DFT results

compound; case; functional; remark; core-level C 1s binding-energy shift (relative to C bonded to N and 3 C in gaseous Mo(NtBu)2(NMe2)2) [eV]
hydroxylated monoclinic HfO2(-111), with 2.3 terminal OH and 2.3 bridging OH per nm²; "C atom (in C10H24MoN3; bonded to N and 3 C; C-N 1.44 Å, C-C 1.53 to 1.54 Å) of the adsorbed product of the step O-H* + Mo(NtBu)2(NMe2)2 → O-Mo(NtBu)2(NMe2)* + HNMe2, coverage 0.76 per nm²"; PBEsol ΔSCF on r²SCAN+rVV10 geometries; "not checked against measurements; the product may have lower forms"; 0.30